Computed values

At the vdW-DF2 level, a neutral Mg vacancy in MgScGaO4 (Imma) (28-atom cell) shows a net spin magnetization integrated over the cell of 2 μB and a highest spin moment of any atom of 0.497 μB.
According to LDA, a substitutional Pb impurity at the In site (Pb_In) (site 1 of 2) in In2N7Sc3Y2 (Imm2, No. 44) (1 in 4) (remark: doubtful) has a net spin magnetization integrated over the cell of 0.000 μB and a highest spin moment of any atom of 0.000 μB.
According to GGA-PBEsol, a substitutional In impurity at the Cr site (In_Cr) in CrCuO2 (C2/m, No. 12) (1 in 8) has a net spin magnetization integrated over the cell of 3 μB and a highest spin moment of any atom of 2.707 μB.
At the revPBE level, a substitutional Cl impurity at the Se site (Cl_Se) in antifluorite Li2Se (Fm-3m, No. 225) (1 in 16) (remark: doubtful: the moment doesn't fit the electron count, so bands are partly filled on this k-mesh) shows a net spin magnetization integrated over the cell of 0.531 μB and a highest spin moment of any atom of 0.010 μB.
According to r2SCAN+rVV10, Se substituting for Br in BeBr2 (Ibam) (1 in 20) has a net spin magnetization integrated over the cell of 1 μB and a highest spin moment of any atom of 0.511 μB.
According to LDA, a substitutional O impurity at the N site (O_N) (next to 3 Al and 1 Sc) in AlN2Sc (P3m1, No. 156) (1 in 18) (remark: doubtful) has a net spin magnetization integrated over the cell of 0.135 μB and a highest spin moment of any atom of 0.023 μB.
At the GGA-PBE level, a neutral missing Zn atom (v_Zn) in MgO5Zn4 (I-4, No. 82) (30-atom cell) shows a net spin magnetization integrated over the cell of 2 μB and a highest spin moment of any atom of 0.297 μB.
According to PBE+D3(BJ), a neutral W vacancy (site 1 of 2) in MoW3S8 (Imm2) (24-atom cell) (remark: doubtful: the moment doesn't fit the electron count, so bands are partly filled on this k-mesh) has a net spin magnetization integrated over the cell of 1.718 μB and a highest spin moment of any atom of 0.222 μB.
According to revPBE, a substitutional W impurity at the Nb site (W_Nb) in Li2NbO6Ta (R-3, No. 148) (1 in 4) (remark: doubtful) has a net spin magnetization integrated over the cell of 0.001 μB and a highest spin moment of any atom of 0.000 μB.
According to GGA-PBEsol, neutral interstitial H (H_i) in Hf3O8Ti (I-42m, No. 121) (24-atom cell) has a net spin magnetization integrated over the cell of 1 μB and a highest spin moment of any atom of 0.507 μB.
At the LDA level, a neutral missing K atom (v_K) in Cl4K2Pt (P4/mmm, No. 123) (28-atom cell) shows a net spin magnetization integrated over the cell of 0.998 μB and a highest spin moment of any atom of 0.146 μB.
At the LDA level, a substitutional Ga impurity at the Zn site (Ga_Zn) (site 2 of 2) in 4H-SZn (P6_3mc, No. 186) (under +1.6% of biaxial strain in the (0001) plane, 1 in 16) (remark: doubtful: the moment doesn't fit the electron count, so bands are partly filled on this k-mesh) shows a net spin magnetization integrated over the cell of 0.636 μB and a highest spin moment of any atom of 0.264 μB.